Within RPBE ΔSCF on r²SCAN+rVV10 geometries, a surface Ag atom (bonded to H and 9 Ag; 0.1 Å above the adsorbate-free surface's top heavy atom; one of 2 alike) beside the adsorbed product of the step N2H4 → NHNH2* + H* (N2H4 dissociates at a bond to H) on bare Ag(111) (coverage 0.87 per nm²) (remark: the product may have lower forms) is found to have a core-level Ag 3d5/2 binding energy (from the Fermi level, calibrated to one measured line) of 368.26 eV and a core-level Ag 3d5/2 binding-energy shift (relative to the substrate's own line) of -0.05 eV.